DFT results

Pd8Bi2P in Immm by r²SCAN => shear modulus 26.7 GPa, Young's modulus 75.2 GPa, Poisson ratio 0.41, density 11.6 g/cm³, hydrostatic bulk modulus 134 GPa, universal anisotropy index 0.64
CoNiCu2 in R3m by r²SCAN => unscreened plasma energy of free electrons 6.89 eV, least unscreened plasma energy over polarisations 6.14 eV, lowest plasmon 11.22 eV, plasmonic quality −ε1/ε2 at 633 nm 0.75, sunlight absorbed by an opaque piece 29 %, daylight through a 10 nm film 25 %
La3Co4Ge4 in C2/m by r²SCAN => largest spin moment within a sphere 1.58 μB
Fr5RbF6 in C2/m by r²SCAN => mean electron mass 0.36 m_e
LaMn2C3 in Cmcm by r²SCAN => field gradient Vzz (La) 6.59 ×10²¹ V/m², field gradient's asymmetry (La) 0.97, quadrupole coupling size (La) 32.8 MHz, highest NQR line (La) 6.32 MHz, field gradient Vzz (Mn) 8.37 ×10²¹ V/m², field gradient's asymmetry (Mn) 0.05
CaSnV2O8 in C2/m by r²SCAN => mean electron mass 2.90 m_e
NaTl2InI6 in R3 by r²SCAN+rVV10 => field gradient Vzz (Na) 0.20 ×10²¹ V/m², field gradient's asymmetry (Na) 0.00, quadrupole coupling size (Na) 0.506 MHz, highest NQR line (Na) 0.253 MHz, field gradient Vzz (In) 0.37 ×10²¹ V/m², field gradient's asymmetry (In) 0.00
Li5PS4Cl2 in Amm2 by r²SCAN => field gradient Vzz (P) 0.30 ×10²¹ V/m², field gradient's asymmetry (P) 0.28, field gradient Vzz (Cl) 1.68 ×10²¹ V/m², field gradient's asymmetry (Cl) 0.53, quadrupole coupling size (Cl) 3.32 MHz, highest NQR line (Cl) 1.73 MHz
La4YC10 in Fmmm by r²SCAN => electrons per atom (filled shells, La 5d) 1.7, band centre from the Fermi level (filled shells, La 5d) -3.74 eV, electrons per atom (filled shells, La 4f) 0.2, band centre from the Fermi level (filled shells, La 4f) -2.76 eV, electrons per atom (filled shells, Y 4d) 1.6, band centre from the Fermi level (filled shells, Y 4d) -3.74 eV
Pd4Au7 in P-1 by r²SCAN => resistivity times mean free path along worst axis 14.3 ×10⁻¹⁶ Ω m²
Ag2CuPtO4 in P2/m by r²SCAN+U => calculated band gap 0.78 eV
Ca2Ni3GaGe4 in P-4m2 by r²SCAN (remark: metallic, and in good metals electrons carry most of the heat) => bulk over shear modulus 2.47, longitudinal sound speed 4.99 km/s, transverse sound speed 2.56 km/s, mean sound speed 2.86 km/s, Debye temperature 333 K, minimum lattice thermal conductivity 0.86 W/(m K)
AlSnSe2 in I4/mcm by r²SCAN+rVV10 => elastic constant (C11) 68.5 GPa, elastic constant (C12) 35.0 GPa, elastic constant (C13) 14.2 GPa, elastic constant (C33) 95.9 GPa, elastic constant (C44) 14.5 GPa, elastic constant (C66) 4.6 GPa
Rb5GaAs2 in R-3m by r²SCAN+rVV10 => reflectance (450 nm) 22 %, reflectance (550 nm) 10 %, reflectance (633 nm) 5 %, reflectance (650 nm) 4 %
Cs3LaY2Se6 in C2/m by r²SCAN+rVV10 => mean Bader basin volume (Cs) 37.6 Å³, mean Bader basin volume (La) 22.2 Å³, mean Bader basin volume (Y) 15.6 Å³, mean Bader basin volume (Se) 38.7 Å³
Ti5InGa2 in I4/mcm by r²SCAN => mean Bader charge (Ti) 0.97 e, mean Bader charge (In) -1.76 e, mean Bader charge (Ga) -1.54 e